Calculated properties

crystal & space group & system & functional & remark & result \\
\hline
Ni2Si & No. 62 & P at a vacancy trap on the Ni sublattice, the lowest of the inequivalent Ni sites & r²SCAN+rVV10 on rescaled r²SCAN geometries & not checked against measurements; the lowest interstitial has a host atom off its site, which may take a high barrier to reach; in the undisturbed crystal it would dissolve less, bind to vacancies more strongly and perhaps move faster; includes the vacancy's move to another kind of site & log10 of the vacancy concentration per host atom required to trap 50% of the P at 100 °C -35.0; log10 of the vacancy concentration per host atom required to trap 50% of the P at 400 °C -19.7; log10 of the vacancy concentration per host atom required to trap 50% of the P at 800 °C -12.6 \\
reaction Al(CH3CH(CH2)CH3)3* → Al(CH3CH(CH2)CH3)2* + CH3CH(CH2)CH3* on Al-terminated RuAl(100) precovered with 6.2 CO per nm² & - & 1.61 nm² cell & RPBE//rev-vdW-DF2 & the layer rearranges into a higher form than its reference, and a lower one may exist; an adsorbed state may be short-lived; the barrier may be far too high, as the path may not begin at the reactant's lowest pose; only an estimate, as no saddle converged; the reactant is unbound in this method, so this means little & activation energy from the adsorbed reactant 1.39 eV \\
bond-breaking step IrCl(CO)3* → Ir(CO)3* + Cl* on zinc-precovered iridium (111), 15.5 Zn nm⁻² & - & 1.03 nm² cell & RPBE//rev-vdW-DF2 & DFT didn't follow the whole path; it binds differently on the clean surface & transition-state energy relative to that on the clean surface, both referenced to the gas phase 1.54 eV \\
adsorbed Cl atom on the Si-terminated TaSi2(10-12) surface precovered with 7.9 Br atoms/nm² & - & 1.53 nm² cell & RPBE//rev-vdW-DF2 & the same calculation in rev-vdW-DF2 missed its lab check on clean surfaces; the surface itself rearranges; the layer rearranges into a lower form than its reference; may include a further rebuilding of the surface & energy of adsorption (negative = exothermic) -1.93 eV; ΔΔE_ads vs. clean surface (positive = weaker binding) 1.18 eV \\
monoclinic (P21/c) Hf0.5Zr0.5O2 with Zn on 3.12% of the cation sites and compensating vacancies on 1.56% of the O sites & - & clamped to the polar phase's (111) plane at +2% biaxial strain, in its own lowest orientation, one quasi-random Zr16Hf15ZnO63 cell & r²SCAN+rVV10 & - & calculated density 8.053 g/cm³; effective frequency of the polar phonons 336 cm^-1 \\
monoclinic HfO2 & - & Ta_Hf-Ba_Hf complex, charge 0, spin 1/2, about C1 symmetry & DD-PBE0 on HSE06 geometries & this charge is never the stable one & N↑ − N↓ summed over all Ba atoms 0.02 electrons; N↑ − N↓ summed over all Hf atoms -0.03 electrons; N↑ − N↓ summed over all O atoms 1.00 electrons; N↑ − N↓ summed over all Ta atoms 0.00 electrons \\
(101) surface of α-cristobalite SiO2 with 4.9 Q³ silanols per nm² & - & reaction O-Ta(NMe2)2(OH)2* + H2O → O-Ta(NMe2)(OH)3* + HNMe2 (co-reactant's ligand exchange; following O-H* + Ta(NMe2)5 → O-Ta(NMe2)4* + HNMe2 and then O-Ta(NMe2)4* + H2O → O-Ta(NMe2)3(OH)* + HNMe2 and then O-Ta(NMe2)3(OH)* + H2O → O-Ta(NMe2)2(OH)2* + HNMe2; the grafted Ta is bonded to one O and one OH of the surface), 1.63 nm² cell & transition-state theory on rev-vdW-DF2//r²SCAN+rVV10 & r2SCAN+rVV10 missed its lab check on barriers; the products lie above the transition state & log10 of the pseudo-first-order rate constant (s⁻¹) for reaction of a free site with the gas at 1 Torr and 300 °C 4.7; log10 of the pseudo-first-order rate constant (s⁻¹) for reaction of a free site with the gas at 1 Torr and 400 °C 4.2; common logarithm of the rate coefficient in s⁻¹ for reaction from the adsorbed state at T = 100 °C 8.3; common logarithm of the rate coefficient in s⁻¹ for reaction from the adsorbed state at T = 200 °C 9.2; common logarithm of the rate coefficient in s⁻¹ for reaction from the adsorbed state at T = 300 °C 9.7; common logarithm of the rate coefficient in s⁻¹ for reaction from the adsorbed state at T = 400 °C 10.1 \\
O vacancy near the interface of orthorhombic Hf0.5Zr0.5O2(100) on amorphous Al2O3 & - & 2.8 Å into the orthorhombic Hf0.5Zr0.5O2 from interface 2, at a site bonded to 2 Hf + 2 Zr & DFT-HSE06 & one site in one model & M_tot (spin) for charge state -1 1 μB; d_min(Hf-Zr) across the vacancy, q = -1 3.25 angstrom; maximum Hirshfeld spin moment on a single atom (Zr), charge state -1 0.33 μB \\
CHN(CH)CH2CH2N(ads) → CHN(CH)CH2CHN(ads) + H(ads) on CoSi2(110) with mixed Co/Si termination & - & - & harmonic transition-state theory on r²SCAN+rVV10//rev-vdW-DF2 & the same calculation in rev-vdW-DF2 missed its lab check on barriers & lg(k_fwd/s⁻¹) at 200 °C -0.5; lg(k_fwd/s⁻¹) at 300 °C 1.9; lg(k_fwd/s⁻¹) at 400 °C 3.6; lg(k_rev/s⁻¹) at 300 °C, site-normalised, unit coverages 8.2 \\
a-GaZnO (Ga:Zn = 1:1) & - & Zn atom (neighbours O at 1.88, 1.89 and 1.90 Å; nearest metal Zn at 2.80 Å; 2.51 Å from the defect) at an O vacancy (charge +2; the missing O was bonded to 2 Ga and 1 Zn; nearest metals Zn at 2.5 Å, Ga at 2.9 Å, Ga at 2.9 Å, Zn at 2.9 Å and Ga at 3.1 Å) & LAK ΔSCF on r²SCAN geometries & not checked against measurements; a learned potential made the glass; includes a lasting rearrangement of the glass; without the cell's charged background, about 0.2 eV higher per unit of positive charge & XPS chemical shift ΔEb of the Zn 2p level relative to its mean in the defect-free film 0.90 eV \\
amorphous Ta2O5 with 4.7 OH per nm² & - & surface O atom (bonded to Ta, and to Ta of the adsorbate; 2.1 Å below the adsorbate-free surface's top heavy atom) beside the adsorbed product of the step O-H* + O-Ta(NtBu)(NEt2)2* → (O)2Ta(NtBu)(NEt2)* + HNEt2 (earlier: Ta(NtBu)(NEt2)3 binds at O-H and loses NEt2 as HNEt2), coverage 0.79 per nm² & r²SCAN on r²SCAN+rVV10 geometries & one small patch, and a learned potential made the glass; the surface is metastable, as it has a lower form; the product may have lower forms & net Bader charge of the oxygen atom in the ground state -1.16 e; Bader charge on core-ionised O, counting the hole's positive charge -0.72 e \\
inward diffusion of F at the Ti(0001) surface & - & 1.9 F atoms/nm², from its most stable site on the surface to that up to 2.15 Å deep & r²SCAN+rVV10 + harmonic transition-state theory on rescaled rev-vdW-DF2 geometries and vibrations & not checked against measurements; magnetic, but relaxed without spin & log₁₀[k(200 °C)/s⁻¹] -16.9; log₁₀[k(300 °C)/s⁻¹] -11.7; log₁₀[k(400 °C)/s⁻¹] -8.1 \\